Calculated properties

formula & space group & case & functional & remark & result \\
\hline
Ga6Al2Se5S3 & P3m1 & - & r2SCAN+D3(BJ) & - & a 3.685 angstrom; cell parameter along the c axis 31.89 angstrom \\
Ga$_2$Sn$_2$Bi (101) & I4/mmm & film thickness 7.5 Å & r2SCAN+rVV10 & doubtful: it includes the strain energy of another functional's geometry & surface energy per unit area 0.47 J m⁻² \\
Sn$_2$ZrF$_8$ & C2/m & 2D slab, 1L & rVV10 & - & cleavage energy 0.32 J m⁻² \\
AcLaTl2Te2Se2 & P2/m & - & r²SCAN & - & formation energy per atom -1.48 eV/atom \\